Calculations on NaAuBaTe2 (P2/c) with GGA-PBEsol yield an energy of formation of -0.97 eV per atom.